First-principles data

1. Rh (space group Fm-3m, cubic), Rh-site Re at the (111) ISF: DFT (r2SCAN) (remark: not checked against measurements) segregation energy at the site closest to the fault plane (negative = bound) -0.133 eV
2. Ru (space group P6<sub>3</sub>/mmc, hexagonal), substitutional Te on the Ru site at the maximum of the generalized stacking fault energy (GSFE) curve for 1/3[-12-10] slip on the (10-10) plane: PBEsol on r2SCAN geometries (remark: not checked against measurements) segregation energy at the site closest to the fault plane (negative = bound) -0.948 eV
3. SiC (space group P6<sub>3</sub>mc, hexagonal), Al substituting for C at the (0001) stacking fault, (4,1) in Zhdanov notation,, 4H polytype, Zhdanov stacking sequence running towards the silicon face, in the -1 charge state: r2SCAN (VASP) (remark: not checked against measurements; uncertain by about 0.005 eV from the potential step across the fault) energy change on moving the guest from a bulk cubic site on its lower-energy side of the polar fault to the site nearest the fault plane (negative if bound) -0.044 eV, energy change on moving the guest from a bulk cubic site on its lower-energy side of the polar fault to the lowest-energy site near the fault (negative if bound) -0.138 eV
4. AlN (space group F-43m), As on N's site at the intrinsic stacking fault on (111), charge 0: r2SCAN (VASP) (remark: not checked against measurements) segregation energy at the site closest to the fault plane (negative = bound) 0.265 eV, minimum segregation energy among sites near the fault, negative if attractive -0.057 eV, change in the fault energy per 1% of sites (of the N sites, estimated for a dilute random solution) 2.3 mJ/m²
5. Ag (space group Fm-3m, cubic), Ag-site Pt at the (111) ISF: RPBE on rescaled r2SCAN geometries (VASP) (remark: not checked against measurements) segregation energy at the site closest to the fault plane (negative = bound) 0.019 eV, minimum segregation energy among sites near the fault, negative if attractive -0.001 eV
6. Co/Si-terminated CoSi(100) with one Si atom 0.6 Å below the surface replaced by Ga: rev-vdW-DF2 (remark: this method missed its lab check on pure metals) segregation energy relative to the equivalent site 4.4 Å below the surface (negative if this site is favored) -0.26 eV
7. O replacing one Ni atom at a depth of 0.7 Å in Ni-terminated δ-Ni<sub>2</sub>Si(100), axis convention b < a < c, O relaxes away from the substitutional site: r2SCAN+rVV10 on rescaled rev-vdW-DF2 geometries (remark: the same calculation in rev-vdW-DF2 missed its lab check on pure metals) segregation energy relative to the equivalent site 3.8 Å below the surface (negative if this site is favored) -1.90 eV
8. Mo (space group Im-3m, cubic), substitutional Sn on the Mo site at the maximum of the generalized stacking fault energy (GSFE) curve for 1/2[1-11] slip on the (110) plane: DFT (r2SCAN) (remark: not checked against measurements) segregation energy at the site closest to the fault plane (negative = bound) -0.713 eV, change in fault energy per 1% of sites, estimated for a dilute random solid solution -27.0 mJ/m²
9. W (space group Im-3m), Ti on W's site at the top of the slip by 1/2[1-11] on (110): DFT (r2SCAN) (remark: not checked against measurements) segregation energy at the site closest to the fault plane (negative = bound) -0.024 eV, change in fault energy per 1% of sites, estimated for a dilute random solid solution 5.8 mJ/m²
10. GaSb (space group F-43m), Mg on Ga's site at the intrinsic stacking fault on (111), charge -1: PBEsol on r2SCAN geometries (remark: not checked against measurements) dopant segregation energy at the site closest to the fault plane, taken from the side of the polar fault with the lower dopant energy, negative values meaning segregation is favored -0.025 eV
11. CdS (space group P6<sub>3</sub>mc, hexagonal), Se_S at the (0001) I2 stacking fault, q = 0: HSE06 on r2SCAN geometries (remark: not checked against measurements) segregation energy at the site closest to the fault plane (negative = bound) -0.010 eV
12. InN (space group P63mc), Sb on In's site at the I2 stacking fault on (0001), charge 0: DFT (r2SCAN) (remark: not checked against measurements; the reference site may not be converged; the charge may not stay on the guest) segregation energy at the site closest to the fault plane (negative = bound) -0.018 eV, minimum segregation energy among sites near the fault, negative if attractive -0.123 eV, change in fault energy per 1% of sites, estimated for a dilute random solid solution -1.4 mJ/m²